α-cristobalite SiO2(101) with 4.9 single silanols per nm², reaction O-ZnMe* + H → O-Zn* + CH4 (ligand's removal by a hydrogen atom; following O-H* + ZnMe2 → O-ZnMe* + CH4; the grafted Zn is bonded to one O of the surface), 1.63 nm² cell by r2SCAN+rVV10 => Bader charge of the reacting Zn atom at the transition state 0.92 e, Bader charge of the reacting C atom at the transition state -0.34 e, Bader charge of the reacting H atom at the transition state -0.07 e
bare wurtzite ZnO(10-10), reaction InMe3 → InMe2* + Me* (dissociative adsorption), 1.34 nm² cell by r2SCAN+rVV10 => Bader charge of the reacting Zn atom at the transition state 1.21 e, Bader charge of the reacting O atom at the transition state -1.29 e, Bader charge of the reacting In atom at the transition state 1.33 e, Bader charge of the reacting C atom at the transition state -0.55 e